First-principles data

At the DFT (LDA) level, Ag5Zn8 (space group I-43m) (remark: doubtful: the k-mesh, or the interpolation on it, may be too coarse) shows a density of states within about 0.4 eV of the Fermi level of 0.197 states/eV per atom.
At the B3LYP level, ordered Cs0.875K0.125F (space group Fm-3m) (remark: doubtful: it includes the strain energy of another functional's geometry) shows an energy of mixing from CsF and KF in the Fm-3m structure of 15.69 meV/atom.
According to PBE+D3(BJ), Sb2SSeTe (space group P21/m) has a volume of 27.6 Å³/atom.
According to PBE+D3(BJ), a 2D slab of ordered Sb2Se1.5S1.5 (space group Pmn21) (2 monolayers) has a cleavage energy of 0.51 J/m2.
At the DFT-PBEsol level, Be2ZnCd3Te6 (space group P1) shows a density of 5.743 g/cm³, a mean distance to the nearest neighbour of 2.542 Å, a lattice constant a of 7.481 Å, a lattice constant b of 7.483 Å, a lattice constant c of 7.520 Å and a mean distance from Zn to its 4 nearest neighbours of 2.639 Å.
At the DFT-PBE level, a slab cut parallel to the (11-20) plane of TaNbSi (thickness: approx. 8 Å) shows a lattice constant a of 5.458 Å, a lattice constant b of 5.811 Å, a mean distance to the nearest neighbour of 2.508 Å and a height between the outermost atoms of 7.417 Å.
At the DFT-r2SCAN level, a neutral O interstitial in NaSb (space group P21/c) (32-atom cell) shows a largest shift of a host atom of 0.626 Å.
According to r2SCAN+rVV10, MoReS3Se (space group Pm) has a density of states within about 0.2 eV of the Fermi level of 0.498 states/eV per atom.
At the DFT-PBE level, Sn substituting for As (site 2 of 2) in Ga2PAs (space group R3m) (1 in 8) (remark: doubtful: the moment doesn't fit the electron count, so bands are partly filled on this k-mesh) shows a net spin moment of the cell of 0.555 μB and a largest spin moment on one atom of 0.082 μB.
At the DFT-PBE level, the (10-10) surface of hcp Ru (space group P63/mmc) (4.7 Å film) shows a density of states within about 0.2 eV of the Fermi level of 1.438 states/eV per atom.
At the PBE+D3(BJ) level, Sn3Hf3S6Te5Se (space group P31m) shows a theoretical band gap of 0.00 eV.
At the DFT-r2SCAN level, HfZr7C6N2 (space group C2/m) shows a formation energy of -1.36 eV/atom.